1. trigonal Ti2SiMoC4 (P3m1), B(C) (next to 1 Si and 3 Ti), 1 of 16 replaced: PBEsol DOS within ~0.4 eV of EF 0.424 states/eV per atom
2. (11-20)-oriented trigonal V3CrAl2C2 surface (P3m1), 7.2 Å thick: PBEsol DOS within ~0.2 eV of EF 0.768 states/eV per atom
3. monoclinic Tl2ReCl2Br4 (C2/m): r²SCAN+rVV10 (remark: not the ground state) volume per atom 28 Å^3/atom
4. tetragonal Ta3Se12I (P4/mnc): PBEsol E_f -0.6 eV atom⁻¹